1. MnAu4 (121) in No. 87: BEEF-vdW, on RPBE's structures adsorption energy of N by BEEF-vdW 2.03 eV